* Mg14AgSb (P-6m2), neutral interstitial magnesium (Mg_i), 32-atom cell, μ_i = μ_i(pure element): r²SCAN formation energy E_f 1.4 eV